Computed values

[r²SCAN] amorphous In-Ga oxide (In:Ga = 3:1), O atom (bonded to 4 In; to 3 In without the defect; 3.57 Å from the defect) at an O vacancy (charge 0; the missing O was bonded to 3 In and 1 Ga; nearest metals In at 1.9 Å, In at 2.2 Å, In at 2.5 Å, Ga at 3.1 Å and Ga at 3.5 Å) (remark: such values missed their lab check; a learned potential made the glass; it may ionize in a larger cell; includes a lasting rearrangement of the glass; the sign means little, as η is near 1): ¹⁷O C_Q = 2.16 MHz, asymmetry ηQ of the quadrupole coupling tensor = 0.91
[LAK on r2SCAN geometries] amorphous InGaZnO4, O atom (of a hydroxyl; neighbours Zn at 1.93 Å (which has 4 O), Ga at 1.96 Å (6 O); H at 0.992 Å; 0.99 Å from the defect) at interstitial H (charge -1; as a hydroxyl; nearest metals Zn at 2.2 Å, Ga at 2.2 Å, Ga at 2.6 Å, Zn at 2.8 Å and In at 3.1 Å) (remark: such values missed their lab check; a learned potential made the glass; metals trap two of the electrons, and in HSE06 such forms are almost never as stable as charge +1; includes a lasting rearrangement of the glass; the sign means little, as η is near 1): ¹⁷O C_Q = -4.78 MHz, asymmetry ηQ of the quadrupole coupling tensor = 0.83
[r²SCAN] amorphous Ga-Zn oxide (Ga:Zn = 1:5), O atom (bonded to 4 Zn at 1.95 to 2.02 Å) (the higher in coupling of 2 such), defect-free, quenched sample 1 (remark: such values missed their lab check; a learned potential made the glass): ¹⁷O C_Q = 1.83 MHz, asymmetry ηQ of the quadrupole coupling tensor = 0.36
[LAK on r2SCAN geometries] a-InGaO (In:Ga = 1:1), O atom (bonded to 3 Ga at 1.83 to 2.05 Å) (the higher in coupling of 2 such), non-defective cell, melt-quench realization 3 (remark: such values missed their lab check; a learned potential made the glass): ¹⁷O C_Q = 4.63 MHz
[r2SCAN with semicore states] amorphous phase of In-Ga-Zn-O with 1:2:1 cation stoichiometry, O atom (bonded to 1 In and 2 Ga at 1.86 to 2.30 Å), non-defective cell, melt-quench realization 1 (remark: such values missed their lab check; a learned potential made the glass): ¹⁷O C_Q = 4.90 MHz
[HSE06 on r2SCAN geometries] amorphous In2O3, O atom (bonded to 4 In at 2.12 to 2.25 Å), defect-free, quenched sample 4 (remark: such values missed their lab check; a learned potential made the glass): ¹⁷O C_Q = 2.11 MHz
[LAK on r2SCAN geometries] amorphous phase of In-Ga-Zn-O with 3:1:2 cation stoichiometry, O atom (bonded to 3 In and 1 Zn; 3.33 Å from the defect) at interstitial H (charge -1; as a hydroxyl; nearest metals In at 2.6 Å, In at 2.6 Å, Ga at 2.7 Å, Zn at 2.8 Å and In at 3.1 Å) (remark: such values missed their lab check; a learned potential made the glass; it may ionize in a larger cell; metals trap two of the electrons, and in HSE06 such forms are almost never as stable as charge +1): ¹⁷O C_Q = -1.39 MHz
[r2SCAN with semicore states] amorphous phase of In-Ga-Zn-O with 4:2:3 cation stoichiometry, O atom (bonded to 2 In and 2 Zn at 1.94 to 2.22 Å), non-defective cell, melt-quench realization 3 (remark: such values missed their lab check; a learned potential made the glass): ¹⁷O C_Q = -1.59 MHz
[r²SCAN] amorphous In-Ga-Zn oxide (In:Ga:Zn = 1:4:1), O atom (of a hydroxyl; neighbours Ga at 1.85 Å (which has 4 O), In at 2.22 Å (6 O); H at 0.969 Å; 0.97 Å from the defect) at interstitial H (charge +1; as a hydroxyl; nearest metals Ga at 2.5 Å, In at 2.7 Å, Ga at 2.8 Å, In at 3.1 Å and Ga at 3.2 Å) (remark: such values missed their lab check; a learned potential made the glass; the sign means little, as η is near 1): ¹⁷O C_Q = 7.14 MHz, asymmetry ηQ of the quadrupole coupling tensor = 0.89
[r2SCAN with semicore states] amorphous phase of In-Ga-Zn-O with 5:1:3 cation stoichiometry, O atom (bonded to 1 In, 1 Ga and 2 Zn at 1.86 to 2.43 Å), non-defective cell, melt-quench realization 1 (remark: such values missed their lab check; a learned potential made the glass): ¹⁷O C_Q = -2.83 MHz
[HSE06 on r2SCAN geometries] a-GaZnO (Ga:Zn = 1:1), O atom (bonded to 4 Zn; 2.98 Å from the defect) at an O vacancy (charge +2; the missing O was bonded to 2 Ga and 1 Zn; nearest metals Ga at 1.9 Å, Ga at 2.0 Å, Zn at 2.2 Å, Zn at 3.1 Å and Ga at 3.2 Å) (remark: such values missed their lab check; a learned potential made the glass): ¹⁷O C_Q = -2.38 MHz
[LAK on r2SCAN geometries] amorphous phase of In-Ga-Zn-O with 4:1:1 cation stoichiometry, O atom (bonded to 2 In and 1 Ga; 2.69 Å from the defect) at an O vacancy holding two H (charge 0; as two H on metals; the missing O was bonded to 4 In; nearest metals In at 2.2 Å, In at 2.2 Å, In at 2.2 Å, In at 2.3 Å and In at 3.7 Å) (remark: such values missed their lab check; a learned potential made the glass; includes a lasting rearrangement of the glass): ¹⁷O C_Q = 4.43 MHz